h-BN-like ZnO with 4.17% Be substitution on the cation sublattice, layers constrained to be planar, no applied stress, one SQS realization with cell contents Zn46Be2O48 / HSE06 on r2SCAN+rVV10 geometries (remark: this method missed its lab check) / calculated VBM–CBM gap (counting any defect levels) 2.9 eV
5-layer stack of BN in Ab Bc Ab Ba Cb stacking, bottom-up stacking notation, uppercase anions / rev-vdW-DF2 with spin-orbit coupling (remark: not checked against measurements) / calculated VBM–CBM gap 4.1 eV